bare Rh(111) surface, surface Rh atom (bonded to 9 Rh, and to C and Si of the adsorbate; 0.2 Å above the adsorbate-free surface's top heavy atom; one of 2 alike) beside reacted SiMe3(NHSiMe3) (split into C4H13NSi2 (on Rh) and 2 × CH3 (on Rh)), coverage 1.01 per nm² by PBEsol ΔSCF on r2SCAN+rVV10 geometries (remark: its lab check passed, but had no case like this; other products may be lower) => rhodium 3d5/2 electron binding energy below the Fermi level after calibration against a single experimental peak 307.25 eV, Rh 3d5/2 CLS relative to the substrate component 0.03 eV